DFT results

r2SCAN+rVV10 gives rhombohedral radium manganese protactinium sulfide (Ra3MnPaS6) in R-3c, #167 a formation energy of -2.06 eV atom⁻¹.
r2SCAN predicts that rhombohedral Hf2PSe in R3m, #160 has a formation energy of -1.29 eV atom⁻¹.